Computed values

Compound  Symmetry  Case  Theory  Remark  Result
cubic RhZnSb  F-43m, No. 216  -  r2SCAN+D3(BJ)  -  enthalpy of formation -0.36 eV/atom
ScTaRuFe  F-43m  -  r2SCAN-L  doubtful  mean carrier speed at the Fermi energy 2.940 10⁵ m/s
Mg3Rh3Bi  R-3m  Ge substituting for Bi, 1 in 4  TM  doubtful: it includes the strain energy of another functional's geometry  ΔE_sub -1.08 eV
Rb4SSe  P4/mmm  neutral S vacancy, 48-atom cell  HSE06  -  theoretical occupied-unoccupied gap 0.847 eV